First-principles data

| formula | symmetry | method | ΔH_f [eV per atom] | experimental value |
|---|---|---|---|---|
| orthorhombic ordered SnSe1.5S0.5 | Pmmn | r2SCAN+rVV10 | -0.38 | - |
| CsCuHg2Si2Te6 | P-1 | r2SCAN+rVV10 | -0.31 | - |
| CaGaN | P4/nmm | r2SCAN+rVV10 | -0.91 | - |
| rhombohedral TiV2C2 | R-3m | r2SCAN | -0.74 | - |
| cubic Hf4Ir7Ge6 | Im-3m | r2SCAN | -0.80 | - |
| monoclinic Ca2VWO6 | P21/c | r2SCAN+U | -2.85 | - |
| rhombohedral Cs2Na3Sc15In12Te32 | R-3m | r2SCAN+rVV10 | -1.05 | - |
| triclinic Cs6RbSiAs7S15 | P1 | r2SCAN+rVV10 | -0.81 | - |
| monoclinic MoNiP6 | C2/m | r2SCAN | -0.20 | - |
| orthorhombic PbCd2S3 | Pmn21 | r2SCAN+rVV10 | -0.70 | - |
| monoclinic Rb2PbSe3 | C2/m | r2SCAN+rVV10 | -0.89 | - |
| tetragonal RaMgSi | P4/nmm | r2SCAN | -0.37 | - |
| Nb3CN4 | P42/n | r2SCAN | -0.48 | - |
| KInO2 | Pbca | r2SCAN | -1.71 | - |
| tetragonal ordered HgIn0.5Ga0.5 | I-42d | r2SCAN+rVV10 | 0.07 | - |
| Y2Ge5 | Pmmn | r2SCAN | -0.55 | - |
| monoclinic ordered Na0.5Li0.5Ba1.5Ca2.5B3N6 | Cm | r2SCAN | -1.28 | - |
| Ti7WRu6 | R-3 | r2SCAN | -0.70 | - |
| trigonal BaLa2GeSe2 | P-3m1 | r2SCAN+rVV10 | -1.90 | - |
| monoclinic NaLiCdGeO4 | Pc | r2SCAN | -1.84 | - |
| K3Ca12Bi4Se3Br9 | R32 | r2SCAN | -1.78 | - |
| tetragonal BaIr4Al4 | I4/mmm | r2SCAN+rVV10 | -0.87 | - |
| tetragonal Pd5AlI2 | I4/mmm | r2SCAN | -0.44 | - |
| hexagonal CsHf12B27 | P6/mmm | r2SCAN | -0.90 | - |
| tetragonal WO3 | P4/nmm | r2SCAN | -2.30 | WO3 (P21/c): formation enthalpy = -841 kJ/mol (298 K) |
| CuO2 | Pbca | HSE06 | -0.27 | - |
| monoclinic RhZr2Te6 | C2/m | r2SCAN | -0.81 | - |
| monoclinic RbY3Hf2O9 | P21/m | r2SCAN+rVV10 | -3.65 | - |
| ZnAlTaO5 | Cc | r2SCAN | -2.77 | - |
| monoclinic Ba10CuB5N12 | C2/m | r2SCAN | -1.07 | - |
| orthorhombic KMo2O4F5 | Pnma | HSE06+D3 | -2.37 | - |
| triclinic Rb5Sc5In8O21 | P1 | r2SCANh | -2.36 | - |